At the DFT (PBEsol) level, NbIrZn (space group P-6m2) (remark: without LO-TO splitting) shows a highest optical phonon frequency at Γ of 259 cm⁻¹.
According to DFT (PBEsol), Ti2CSi (space group #44) (remark: without LO-TO splitting) has a highest optical phonon frequency at Γ of 637 cm⁻¹.
At the DFT (r2SCAN) level, Rb2KTlBr4 (space group P2/m) (on the lattice of Rb2KTlI4) (remark: without LO-TO splitting) shows a highest optical phonon frequency at Γ of 87 cm⁻¹.
According to PET-MAD-S 1.6 (machine-learned potential), ordered SnS0.5Se0.5 (space group #141) (in the unit cell of Pb2SSe) (remark: without LO-TO splitting) has a highest optical phonon frequency at Γ of 142 cm⁻¹.
According to DFT (PBEsol), Au2Ag8InSb (space group C2/m) (at 10 GPa) (remark: without LO-TO splitting) has a highest optical phonon frequency at Γ of 196 cm⁻¹.
According to rVV10, Zr3S5Se (space group #8) (in the unit cell of Sn3S5Se) (remark: without LO-TO splitting) has a highest optical phonon frequency at Γ of 310 cm⁻¹.
According to DFT (PBEsol), L10 AuCu (space group #123) (+2% [110] uniaxial strain, lateral dimensions fixed) (remark: without LO-TO splitting) has a highest optical phonon frequency at Γ of 194 cm⁻¹.
According to hybrid DFT (HSE06), Zr2MoAu intermetallic (space group #225) ((001) biaxial strain, ε = +1%) (remark: without LO-TO splitting) has a highest optical phonon frequency at Γ of 198 cm⁻¹.
According to DFT (PBEsol), CsPbO6I (space group #149) (remark: without LO-TO splitting) has a highest optical phonon frequency at Γ of 649 cm⁻¹.
At the hybrid DFT (HSE06) level, MnPtBr6 (manganese platinum bromide) (space group #148) (remark: not the ground state; without LO-TO splitting) shows a highest optical phonon frequency at Γ of 223 cm⁻¹.
At the DFT (r2SCAN) level, YSc2In3N6 (yttrium scandium indium nitride) (space group #164) (remark: without LO-TO splitting) shows a highest optical phonon frequency at Γ of 629 cm⁻¹.
According to MACE-MPA-0 (machine-learned potential), TaTi2W3 (space group P4/mmm) (remark: without LO-TO splitting) has a highest optical phonon frequency at Γ of 231 cm⁻¹.
At the DFT (r2SCAN) level, Ba2MnH7 (barium manganese hydride) (space group #8) (in the unit cell of Ba2ReH7) (remark: without LO-TO splitting) shows a highest optical phonon frequency at Γ of 1810 cm⁻¹.
According to DFT (PBEsol), HfRhPtSi (hafnium rhodium platinum silicide) (space group #119) (remark: without LO-TO splitting) has a highest optical phonon frequency at Γ of 289 cm⁻¹.
According to DFT (r2SCAN), A15 Mo3Ir (+2% strain applied along the [111] axis) (remark: without LO-TO splitting) has a highest optical phonon frequency at Γ of 264 cm⁻¹.
At the DFT (PBEsol) level, Sc2InN3 (scandium indium nitride) (space group #164) (remark: without LO-TO splitting) shows a highest optical phonon frequency at Γ of 615 cm⁻¹.